{"compound": "(NH2 + H)/Si(100)-(2×1) with one pair on every dimer and all pairs oriented alike along the row", "system": "band of the N-C stretch of CH2 bonded to C and N (mixed with the C-C stretch of CH3 bonded to C; wag of NH2 bonded to Hf and Si; the lower in wavenumber of 2 such; one mode per cell) at the reacting site after the step N-H* + Hf(NEtMe)4 → N-Hf(NEtMe)3* + HNEtMe, 1.2 nm² surface cell", "method": "r2SCAN+rVV10", "remark": "the product may have lower forms", "ν̃_harm [cm^-1]": 874}
{"compound": "hydroxylated (101) face of α-cristobalite SiO2 with 4.9 OH nm⁻² present as single silanols", "system": "band of the O-H stretch of weakly hydrogen-bonded OH2 bonded to Y (one mode per cell) at the reacting site after the step Y-O-H* + HfCl4 → Y-O-HfCl3* + HCl (earlier: YCp3 binds at O-H and loses Cp as CpH, then H2O replaces the grafted group's Cp with OH, releasing CpH (twice)), 1.6 nm² surface cell", "method": "rev-vdW-DF2", "remark": "such values missed their lab check in r2SCAN+rVV10; one OH had gained or lost an atom beforehand, which the equation doesn't show; the product may have lower forms", "ν̃_harm [cm^-1]": 3496}
{"compound": "bare Mo(110)", "system": "band of the skeletal bend at CH bonded to two C and two Mo (the lower in wavenumber of 2 such; 2 modes per cell) at the reacting site before the step C5H5* + H* → CpH (earlier: CpH dissociates at a bond to H), 1.1 nm² cell", "method": "r2SCAN+rVV10", "remark": "such values missed their lab check in r2SCAN+rVV10", "harmonic freq. (intensity-weighted avg.) [cm^-1]": 565, "harmonic vibrational frequency upon H-to-D isotopic substitution [cm^-1]": 495}
{"compound": "bare α-Al2O3(0001)", "system": "band of the Si-O stretch of O bonded to three Al and Si (mixed with the symmetric Al-O stretch of O bonded to three Al and Si; one mode per cell) at the reacting site after the step SiMe2(NMe2)2 → SiMe2(NMe2)* + NMe2*, 1.4 nm² cell", "method": "rev-vdW-DF2", "remark": "such values missed their lab check in r2SCAN+rVV10; other bonds also changed, which the equation doesn't show; the product may have lower forms", "ν̃_harm [cm^-1]": 761}
{"compound": "clean (0001) surface of ruthenium", "system": "band of the bend of CH bonded to two C and Ru (mixed with the C-C stretch of CH bonded to two C and Ru; the 2nd highest in wavenumber of 7 such; 2 modes per cell) at the reacting site after the step C5H5* → C5H4* + H* (earlier: Cp is adsorbed alone), 1.0 nm² surface cell", "method": "r2SCAN+rVV10", "remark": "such values missed their lab check in r2SCAN+rVV10; the product may have lower forms", "harmonic freq. (intensity-weighted avg.) [cm^-1]": 1241}
{"compound": "hydroxylated monoclinic HfO2(-111), with 2.3 terminal OH and 2.3 bridging OH per nm²", "system": "band of the Hf-O stretch of OH bonded to two Hf (mixed with the bend of OH bonded to two Hf; the higher in wavenumber of 2 such; one mode per cell) at the reacting site after the step O-H* + HfCl4 → O-HfCl3* + HCl, 1.3 nm² cell", "method": "r2SCAN+rVV10", "remark": "such values missed their lab check in r2SCAN+rVV10; the product may have lower forms; less sure, as it couples to atoms that were held", "ν̃_harm [cm^-1]": 606}
{"compound": "OH-terminated monoclinic ZrO2(-111) (4.5 bridging OH nm⁻²)", "system": "band of the torsion of OH bonded to Zr (mixed with the bend of OH bonded to Hf and Zr; one mode per cell) at the reacting site after the step O-HfCl3* + H2O → O-HfCl2(OH)* + HCl (earlier: HfCl4 binds at O-H and loses Cl as HCl), 1.3 nm² surface cell", "method": "r2SCAN+rVV10", "remark": "such values missed their lab check in r2SCAN+rVV10; the product may have lower forms", "ν̃_harm [cm^-1]": 577}
{"compound": "4H-carborundum", "system": "B replacing Si neighboring interstitial O, 4H polytype, charge 0, C1 but nearly Cs symmetry, local vibrational mode: the 3rd highest of 3", "method": "RPBE at r2SCAN's lattice", "remark": "may lie within the host's longitudinal optical band", "ν_harm [cm^-1]": 975}